PET-OMat-S (machine-learned potential) predicts that Cu₃Si (tricopper silicide) in Fm-3m, no. 225 has a volume of 12.0 Å³/atom.

PET-MAD-S 1.6 (machine-learned potential) gives intermetallic TaCoAl₁₀ in R-3, no. 148 (biaxially strained by -0.8% in the (0001) plane) a volume of 14.8 Å³/atom.

DFT-PBEsol gives HfWO5 in C2 a volume of 12.1 Å³/atom.

DFT-PBE predicts that manganese iron zinc carbide (Mn₂FeZnC) in P4/mmm, no. 123 (uniaxial strain ε = +1.6% along [001]) has a volume of 11.4 Å³/atom.